GGA-PBEsol run on Y3Sc2GaN6 in P3m1, +0.8% biaxial strain in the (11-20) plane finished: average volume per atom = 12.6 Å³ per atom
PET-MAD-S 1.6 (machine-learned potential) run on AlInGa2O6 in P-3m1, +0.5% biaxial strain in the (0001) plane finished: average volume per atom = 10.7 Å³ per atom
GGA-PBEsol run on CaSrTi2O6 in P4/mmm finished: average volume per atom = 11.6 Å³ per atom
GGA-PBEsol run on Ge3C in P3m1, -1.6% uniaxial strain along [11-20] finished: average volume per atom = 16.9 Å³ per atom